Calculated properties

4H-carborundum, pair made of a N-for-C substitution and a B-for-Si substitution, 4H structure, net charge 0, C3v-symmetric geometry; RPBE at r2SCAN's lattice; mean separation of the defect's boron atom from 3 neighbouring carbon atoms: 1.661 angstrom; mean separation of the defect's nitrogen atom from 3 neighbouring silicon atoms: 1.819 angstrom
w-ZnO:Be with Be at 25% of cation sites, unstressed, disorder represented by a single Zn36Be12O48 quasirandom cell; PBEsol (remark: not checked against measurements); unit-cell dimension a: 3.092 angstrom; lattice parameter c: 4.991 angstrom
borosilicate glass with four B to 15 Si (modelled as Si30B8O72), one Ar atom; r2SCAN+rVV10 (remark: not checked against measurements; the glass is a bond-switching model); ΔE_sol (free gas → lowest-energy site, negative if exothermic, median over 5 cells): -0.27 eV; ZPE-corrected solution energy at the most stable site (relative to the free gas, negative if bound, median of 5 cells): -0.27 eV
cubic boron nitride, vacancy on the B sublattice, charge -2, spin 1/2, about C3v symmetry, nucleus: B with 4 N at 1.56 to 1.57 Å, 2.86 Å from the atom with the most spin, mean of 3 alike; r2SCAN on HSE06 geometries; ¹¹B nuclear quadrupole coupling eQV_zz/h: 0.09 MHz; net unpaired spin inside the atomic Voronoi polyhedron: -0.002 electrons
NiAl in Pm-3m, Nb on Al's site at the antiphase boundary on (110), with a shift of 1/2[1-11], after sliding sideways from the ideal structure; PBEsol on r2SCAN geometries (remark: not checked against measurements); ΔE_seg (site adjacent to the fault plane, nearest position, negative = segregation favored): -0.250 eV
amorphous InGaZnO4 quenched at 270 K/ps, O atom (neighbours Ga at 1.83 Å (which has 4 O), Ga at 1.93 Å (5 O), Zn at 1.95 Å (4 O)), defect-free quenched configuration #4, spectral broadening 1 eV, measured ZnO peak used as the energy calibration standard; r2SCAN with a full core hole (remark: such values missed their lab check; a learned potential made the glass); rising-edge energy at 0.25 Mb in the O K-edge absorption spectrum: 532.58 eV; center of mass of the O K-edge XAS spectrum between 528 and 548 eV: 538.47 eV; O K-edge XAS peak position (only peak): 535.2 eV
iridium (Ir) in Fm-3m, Pt solute atom at an Ir lattice site, coherent TB on (111),; r2SCAN (remark: this method missed its lab check); Δγ per 1% of sites (dilute random solution estimate): 1.1 mJ/m²
CF2 adsorbed on Si(100)-(2×1), with one OH and one H on each dimer, and every OH on the same side of the row, coverage 0.85 per nm², reacted: CHF2 (with H from the surface, on O); ωB97M-V//r2SCAN+rVV10 (remark: not checked against measurements; other products may be lower); reactive adsorption energy from the gas (negative if exothermic): -2.64 eV